Task: estimate the DFT-PBEsol result for Rb2SiAsP (Ima2).
Answer: effective mass of electrons 0.63 m_e

Q: What does DFT (LDA) give for PuAl3 (Pm-3m) (remark: not the ground state)?
A: The magnetization M is 1.3 Bohr magnetons per atom.

Task: estimate the PBEsol+DMFT result for C10H24N2NiO6 (C2) (at 2 GPa).
Answer: calculated band gap 4.2 eV

Q: What does DFT (r2SCAN) give for Mn5Ni (Pmmm)?
A: The D(E) averaged from about 0.2 eV below to about 0.2 eV above EF is 1.099 states/eV per atom.